PdPt2Ge (space group Fmmm), Fe_Pt defect (13-fold site), 1-in-16 replacement | r²SCAN+rVV10 (remark: doubtful: it includes the strain energy of another functional's geometry) | substitution energy: 0.5 eV
ZrAgZnSn (space group Pmmm), Sc substituting for Zr, 1 in 8 | GGA-PBEsol | density of states within about 0.4 eV of the Fermi level: 0.367 states/eV per atom
Pt2YSrP2 (space group P-3m1), V_Y× defect, supercell size: 24 atoms, reference: pure elements | vdW-DF-cx (remark: doubtful: it includes the strain energy of another functional's geometry) | formation energy: 5.8 eV
ZrCu2Tl2S4 (space group C2/m), S_Cu× defect, 27-atom host supercell | HISS (remark: doubtful) | calculated widest gap near the Fermi level: 1.018 eV | net spin moment of the cell: 0.500 μB | largest spin moment on one atom: 0.065 μB
Heusler AlCo2Ta, Sn_Al defect, 1-in-8 replacement | GGA-PBEsol | density of states within about 0.4 eV of the Fermi level: 0.591 states/eV per atom | spin polarisation near the Fermi level: -18.00 % | net spin moment of the cell: 15.87 μB | largest spin moment on one atom: 1.004 μB
KCuH2 (space group C2/m), (110) surface, 16.6 Å film | PBEsol+D3(BJ) | calculated band gap: 1.4 eV
Zr3Pt3ZnAl2 (space group Amm2), (010) surface, 6.1 Å film | HSE (remark: doubtful: it includes the strain energy of another functional's geometry) | surface energy: 2.2 J/m2
NiIrZr (space group P2_1/m) | r²SCAN | density of states within about 0.4 eV of the Fermi level: 0.726 states/eV per atom